LiRhS$_2$ [#166] by HSE06 -> cell parameter a 3.532 Å, c 17.44 Å, mass per unit volume 4.600 g/cm^3, ⟨d$_{NN}$⟩ 2.445 Å
Al$_2$Hf$_2$O$_7$ [#12] by MACE-MPA-0 (machine-learned potential) -> atomic volume 12.7 Å³ per atom
In$_3$AlAs$_4$ [#6] by HSE06 -> calculated bandgap 0.87 eV
YZn$_2$Ga$_2$ [#69] by PBEsol -> atomic volume 17.5 Å³ per atom
Ga$_2$NAs [#160], P = 12 GPa by PBEsol (remark: doubtful) -> direction-averaged Drude plasma frequency 2.952 eV, bare in-plane plasma frequency ω$_p$,ab 3.266 eV
Sr$_2$CaAu$_3$Si$_6$ [#12] by HISS -> lowest q = 0 optical phonon frequency ν$_{opt}$ (minus sign if imaginary) 55.65 cm^-1
CaMgAgGa [#216] by PBEsol (remark: without LO-TO splitting) -> highest phonon wavenumber at q = 0 (without LO–TO splitting) 220 cm^-1
infinite-layer CaCuO$_2$, under uniaxial strain of +1.5% in the [110] direction by PBEsol+DMFT -> maximum long-time d-shell magnetic moment in the paramagnetic phase 0.242 μ_B, maximum instantaneous local moment of a d shell 0.793 μ_B, quasiparticle mass enhancement factor m*/m$_b$ 2.102
Sc6Sn2O [P-3m1] by r²SCAN -> cell parameter a 6.323 Å, c 5.150 Å, mass per unit volume 4.872 g/cm^3, ⟨d$_{NN}$⟩ 2.427 Å
Al$_4$PAsSb$_2$ [#121] by r²SCAN -> average electron effective mass 0.22 mₑ
Sr$_3$NF$_3$ [#11] by HSE06 -> atomic volume 18.7 Å³ per atom
CuAu$_3$In$_8$ [#221] by WC -> calculated bandgap 0.00 eV